First-principles data

a-InGaZnO4 (cooling rate 3 K/ps), Zn atom (neighbours O at 1.96, 2.09 and 2.18 Å; H at 1.54 Å; nearest metal Ga at 3.07 Å; 1.54 Å from the defect) at interstitial H (charge -1; as H on metal; nearest metals Zn at 1.5 Å, Ga at 2.5 Å, Ga at 2.7 Å, In at 2.9 Å and Ga at 3.0 Å)
functional: r2SCAN
remark: not checked against measurements; a learned potential made the glass; usually not the lowest form at this charge; includes a lasting rearrangement of the glass; without the cell's charged background, about 0.2 eV higher per unit of positive charge; with the core hole its sign may differ
initial-state Zn 1s core-level binding energy shift relative to the Zn average in the defect-free film: 0.42 eV
initial-state ΔBE(Zn 1s) vs. the same atom without the defect: 0.04 eV

indium zinc oxide (amorphous, 1 In per 3 Zn), Zn atom (bonded to 4 O; 3.34 Å from the defect) at an O vacancy (charge +2; the missing O was bonded to 1 In and 3 Zn; nearest metals Zn at 2.0 Å, Zn at 2.3 Å, In at 2.6 Å, Zn at 2.7 Å and Zn at 3.3 Å)
functional: r2SCAN
remark: not checked against measurements; a learned potential made the glass; without the cell's charged background, about 0.2 eV higher per unit of positive charge; with the core hole its sign may differ
initial-state Zn 1s core-level binding energy shift relative to the Zn average in the defect-free film: 0.46 eV
initial-state ΔBE(Zn 1s) vs. the same atom without the defect: 0.04 eV